{"compound": "La3Rh4Ge4", "space_group": "No. 71", "system": "r2SCAN structure, axes a < b < c", "method": "HSE", "a-axis ρ₀λ figure of merit in the constant-mean-free-path approximation [×10⁻¹⁶ Ω m²]": 17.4, "ρλ along the b axis at constant λ [×10⁻¹⁶ Ω m²]": 21.4, "product of bulk resistivity and electron mean free path for current along c, with constant mean free path [×10⁻¹⁶ Ω m²]": 48.5, "ρλ product (constant mean free path, from the direction-averaged conductivity) [×10⁻¹⁶ Ω m²]": 24.0}
{"compound": "CaNiIn4", "space_group": "No. 63", "method": "GGA-PBEsol", "remark": "not checked against measurements", "a-axis ρ₀λ figure of merit in the constant-mean-free-path approximation [×10⁻¹⁶ Ω m²]": 12.0, "ρλ along the b axis at constant λ [×10⁻¹⁶ Ω m²]": 20.8, "product of bulk resistivity and electron mean free path for current along c, with constant mean free path [×10⁻¹⁶ Ω m²]": 16.2, "ρλ averaged over directions at constant λ [×10⁻¹⁶ Ω m²]": 15.6}
{"compound": "D1a WNi4", "method": "TASK", "remark": "not checked against measurements", "a-axis ρ₀λ figure of merit in the constant-mean-free-path approximation [×10⁻¹⁶ Ω m²]": 15.4, "product of bulk resistivity and electron mean free path for current along c, with constant mean free path [×10⁻¹⁶ Ω m²]": 8.66, "ρλ averaged over directions at constant λ [×10⁻¹⁶ Ω m²]": 12.2}
{"compound": "Lu2Ni2Al", "space_group": "No. 71", "method": "GGA-PBEsol", "remark": "not checked against measurements", "a-axis ρ₀λ figure of merit in the constant-mean-free-path approximation [×10⁻¹⁶ Ω m²]": 9.03, "ρλ along the b axis at constant λ [×10⁻¹⁶ Ω m²]": 24.2, "product of bulk resistivity and electron mean free path for current along c, with constant mean free path [×10⁻¹⁶ Ω m²]": 13.3, "ρλ averaged over directions at constant λ [×10⁻¹⁶ Ω m²]": 13.2}
{"compound": "CaAg2", "space_group": "Imma", "method": "TASK", "remark": "not checked against measurements", "a-axis ρ₀λ figure of merit in the constant-mean-free-path approximation [×10⁻¹⁶ Ω m²]": 12.3, "ρλ along the b axis at constant λ [×10⁻¹⁶ Ω m²]": 19.4, "product of bulk resistivity and electron mean free path for current along c, with constant mean free path [×10⁻¹⁶ Ω m²]": 15.9, "ρλ averaged over directions at constant λ [×10⁻¹⁶ Ω m²]": 15.3}
{"compound": "LuAlSi", "space_group": "No. 63", "method": "LAK", "remark": "not checked against measurements", "a-axis ρ₀λ figure of merit in the constant-mean-free-path approximation [×10⁻¹⁶ Ω m²]": 12.4, "ρλ along the b axis at constant λ [×10⁻¹⁶ Ω m²]": 30.4, "product of bulk resistivity and electron mean free path for current along c, with constant mean free path [×10⁻¹⁶ Ω m²]": 20.6, "ρλ averaged over directions at constant λ [×10⁻¹⁶ Ω m²]": 18.5}
{"compound": "Ca2Pt2Cd", "space_group": "No. 71", "method": "GGA-PBEsol", "remark": "not checked against measurements", "a-axis ρ₀λ figure of merit in the constant-mean-free-path approximation [×10⁻¹⁶ Ω m²]": 11.1, "ρλ along the b axis at constant λ [×10⁻¹⁶ Ω m²]": 14.0, "product of bulk resistivity and electron mean free path for current along c, with constant mean free path [×10⁻¹⁶ Ω m²]": 20.7, "ρλ averaged over directions at constant λ [×10⁻¹⁶ Ω m²]": 14.3}